Calculated properties

Crystal  Symmetry  Functional  Result  experimental value
intermetallic Zr2Ni2In  No. 127  r²SCAN  mass per unit volume 8.04 g/cc; energy above the convex hull of competing phases -65 meV/atom; cohesive energy Ec 5.16 eV per atom; DOS at EF 0.56 per eV per atom  -
platinum germanide (Pt8Ge)  No. 139  r²SCAN  mass per unit volume 19.82 g/cc; energy above the convex hull of competing phases 52 meV/atom; cohesive energy Ec 5.57 eV per atom; DOS at EF 1.11 per eV per atom  -
lead lanthanum sulfide (PbLa2S4)  No. 122  r2SCAN+rVV10  mass per unit volume 6.03 g/cc; energy above the convex hull of competing phases 4 meV/atom; cohesive energy Ec 5.39 eV per atom  -
FeCo4  R-3m  r²SCAN  mass per unit volume 8.69 g/cc; energy above the convex hull of competing phases 8 meV/atom; cohesive energy Ec 4.77 eV per atom; DOS at EF 0.72 per eV per atom  -
LiGe2As3  Cc  r2SCAN+rVV10  mass per unit volume 4.62 g/cc; energy above the convex hull of competing phases 36 meV/atom; cohesive energy Ec 3.35 eV per atom  -
nickel manganese telluride (Ni2MnTe3)  No. 11  r²SCAN  mass per unit volume 6.58 g/cc; energy above the convex hull of competing phases 47 meV/atom; cohesive energy Ec 3.51 eV per atom; DOS at EF 0.64 per eV per atom  -
hafnium titanium indium nitride (HfTiInN)  No. 164  r²SCAN  mass per unit volume 9.46 g/cc; energy above the convex hull of competing phases 15 meV/atom; cohesive energy Ec 5.72 eV per atom; DOS at EF 0.41 per eV per atom  -
Ga2GeMgN4  No. 31  r2SCAN+rVV10  mass per unit volume 5.29 g/cc; energy above the convex hull of competing phases 4 meV/atom; cohesive energy Ec 4.64 eV per atom  -
La5AsS4  I4/mmm  GGA-PBEsol  mass per unit volume 5.89 g/cc; energy above the convex hull of competing phases 9 meV/atom; DOS at EF 0.47 per eV per atom  -
chromium germanide (Cr3Ge)  No. 223  r²SCAN  mass per unit volume 7.43 g/cc; energy above the convex hull of competing phases 37 meV/atom; cohesive energy Ec 3.56 eV per atom; DOS at EF 0.61 per eV per atom  density 7.28 g/cm³ (cubic)
scandium bismuth sulfide (Sc4BiS2)  No. 63  r2SCAN+rVV10  mass per unit volume 5.21 g/cc; energy above the convex hull of competing phases 10 meV/atom; cohesive energy Ec 5.17 eV per atom; DOS at EF 0.37 per eV per atom  -
MnAl2Si  P21/c  r2SCAN+rVV10  mass per unit volume 3.86 g/cc; cohesive energy Ec 4.11 eV per atom  -
Ba8IrO2  C2/m  r2SCAN+rVV10  mass per unit volume 4.14 g/cc; energy above the convex hull of competing phases 54 meV/atom; cohesive energy Ec 3.90 eV per atom; DOS at EF 0.51 per eV per atom  -
intermetallic Mn2Co3Ga  No. 65  r²SCAN  mass per unit volume 8.59 g/cc; energy above the convex hull of competing phases 44 meV/atom; cohesive energy Ec 4.06 eV per atom; DOS at EF 0.56 per eV per atom  -
intermetallic Zr2TcTl  No. 225  r²SCAN  mass per unit volume 10.02 g/cc; energy above the convex hull of competing phases 199 meV/atom; cohesive energy Ec 5.05 eV per atom; DOS at EF 0.54 per eV per atom  -
orthorhombic gadolinium nickelate  -  r²SCAN  mass per unit volume 8.16 g/cc; energy above the convex hull of competing phases -68 meV/atom; cohesive energy Ec 5.90 eV per atom  -
CrCu63  Fm-3m  revTPSS  mass per unit volume 9.31 g/cc; DOS at EF 0.27 per eV per atom  -
potassium platinum germanide (KPt4Ge2)  No. 136  r2SCAN+rVV10  mass per unit volume 13.13 g/cc; energy above the convex hull of competing phases 3 meV/atom; cohesive energy Ec 5.22 eV per atom; DOS at EF 0.30 per eV per atom  -
intermetallic PrRhAl  No. 62  r²SCAN  mass per unit volume 7.26 g/cc; energy above the convex hull of competing phases -24 meV/atom; DOS at EF 0.62 per eV per atom  -
sodium gadolinium copper sulfide (NaGd2CuS4)  No. 63  r²SCAN  mass per unit volume 4.95 g/cc; energy above the convex hull of competing phases 9 meV/atom; cohesive energy Ec 4.94 eV per atom  -
yttrium diselenide  No. 12  r²SCAN  mass per unit volume 5.14 g/cc; energy above the convex hull of competing phases 26 meV/atom; cohesive energy Ec 4.87 eV per atom  -
delta-molybdenum mononitride  No. 186  r²SCAN  mass per unit volume 9.09 g/cc; cohesive energy Ec 5.72 eV per atom; DOS at EF 0.34 per eV per atom  MoN (phase not stated): density 9180 kg/m³
ordered Cd0.8Zn0.2S  No. 119  r2SCAN+rVV10  mass per unit volume 4.71 g/cc; energy above the convex hull of competing phases 14 meV/atom; cohesive energy Ec 3.05 eV per atom  -
calcium hafnium tantalum oxide (Ca23Hf4TaO32)  No. 65  r²SCAN  mass per unit volume 4.51 g/cc; energy above the convex hull of competing phases 71 meV/atom; cohesive energy Ec 6.14 eV per atom  -
BaCuTeF  P4/nmm  r2SCAN+rVV10  mass per unit volume 6.39 g/cc; energy above the convex hull of competing phases -12 meV/atom; cohesive energy Ec 4.58 eV per atom  -
intermetallic MnCo6Al5  No. 164  r²SCAN  mass per unit volume 6.60 g/cc; energy above the convex hull of competing phases 9 meV/atom; cohesive energy Ec 4.60 eV per atom; DOS at EF 0.43 per eV per atom  -
ordered BeSn0.5Ge0.5P2  No. 82  r²SCAN  mass per unit volume 3.70 g/cc; energy above the convex hull of competing phases 14 meV/atom; cohesive energy Ec 3.84 eV per atom  -
V2Cr2C3  Cmcm  r²SCAN  mass per unit volume 6.12 g/cc; energy above the convex hull of competing phases 81 meV/atom; cohesive energy Ec 5.86 eV per atom; DOS at EF 0.52 per eV per atom  -
beryllium technetium oxide (Be35TcO36)  No. 156  r²SCAN  mass per unit volume 3.22 g/cc; cohesive energy Ec 6.20 eV per atom  -
MnPd3Ge2  Pnma  r²SCAN  mass per unit volume 9.55 g/cc; energy above the convex hull of competing phases -6 meV/atom; cohesive energy Ec 4.35 eV per atom; DOS at EF 0.29 per eV per atom  -
europium nickel antimonide (EuNi2Sb2)  No. 139  r2SCAN+rVV10  mass per unit volume 8.44 g/cc; energy above the convex hull of competing phases 29 meV/atom; cohesive energy Ec 4.17 eV per atom; DOS at EF 0.56 per eV per atom  -
zirconium beryllium boride (ZrBeB)  No. 187  r²SCAN  mass per unit volume 5.24 g/cc; energy above the convex hull of competing phases 19 meV/atom; DOS at EF 0.35 per eV per atom  -